DFT results

In (101) in contact with Sr-ended orthorhombic perovskite-structured SrSnO3 (010); r2SCAN+rVV10 (remark: this method failed a lab check: a work of adhesion's change between two substrates); work of separation: 0.72 J/m²; work of adhesion (at most twice the metal's surface energy): 0.72 J/m²; contact angle: 67 degrees
Te in place of As at the interface of Al(001) on GaAs(001), ending in As, 1.56×10¹⁴ per cm²; hybrid DFT (HSE06) (remark: an idealized interface; the same calculation in r2SCAN failed its lab check on Si and Ge); shift of the electron barrier (doped less clean): -0.34 eV
PtTe contact to single-layer Bi2Se3; r2SCAN+rVV10 with HSE06 band edges (remark: this method failed a lab check: a barrier's change between two contacts, against spectra); hole barrier: 1.387 eV
interface of LaScO3 with KTaO3, coherently strained to (001)-oriented BiSc0.75Lu0.25O3; a dielectric-dependent hybrid + spin-orbit coupling; hole barrier from the first layer into the second: -0.078 eV; calculated first layer's gap: 6.160 eV; calculated second layer's gap: 3.623 eV
P42/mnm TaO2(110) on Pnma PtSi(011); r2SCAN+rVV10; work of separation: 1.62 J/m²; shortest distance across: 1.66 Å; contact potential: -1.04 eV
TaSe3 (10-2) on a ZnSnP2 (110) substrate; r2SCAN+rVV10; shortest distance across: 2.31 Å; interface dipole: 0.13 eV
CaTiO3/YAlO3 on YAlO3(001); a dielectric-dependent hybrid + spin-orbit coupling; hole barrier from the first layer into the second: 0.478 eV; calculated first layer's gap: 3.901 eV; calculated second layer's gap: 8.063 eV
Rh (100) on a Ni2In3 (10-10) substrate; r2SCAN+rVV10; work of separation: 3.77 J/m²; shortest distance across: 2.52 Å; contact potential: 0.89 eV
NiSi2 (111) on a Nd2O3 (0001) substrate; r2SCAN+rVV10 (remark: this method failed a lab check: work of separation); work of separation: 1.62 J/m²
Tl (0001) in contact with thortveitite-structured Sc2Si2O7 (110); r2SCAN+rVV10 with HSE06 band edges; electron barrier: 1.54 eV
Sr0.6Nd0.4O1.2/4H-SiC insulator-semiconductor interface; r2SCAN with hybrid band edges (remark: a learned potential made the glass; 4f levels left out); hole barrier: 1.955 eV
Fe (110) in contact with rhombohedral trifluoride-structured AlF3 (10−10); r2SCAN+rVV10 (remark: this method failed a lab check: a work of adhesion's change between two substrates); work of separation: 0.85 J/m²; work of adhesion (at most twice the metal's surface energy): 0.85 J/m²; contact angle: 135 degrees
film of Au3Zn on GaP (001); r2SCAN with HSE06 band edges (remark: this method failed its lab check); electron barrier: 1.42 eV; hole barrier: 0.82 eV
Co (0001) in contact with rock salt-structured TiC (001); r2SCAN+rVV10; work of separation: 3.33 J/m²; work of adhesion (at most twice the metal's surface energy): 3.33 J/m²; contact angle: 72 degrees; spacing: 1.78 Å [measured: Co on TiC: work of adhesion 3.64 J/m² (liquid metal (wetting), wetting experiments)]
Fe (100) on a Ti4O5 (001) substrate; r2SCAN+rVV10; work of separation: 3.61 J/m²; shortest distance across: 2.00 Å; contact potential: 1.72 eV
film of 6H SiC (0001)B on RbNdO2 (0001); r2SCAN+rVV10 with HSE06 band edges (remark: 4f levels left out); valence offset (film less substrate): -1.07 eV; conduction offset (film less substrate): -2.95 eV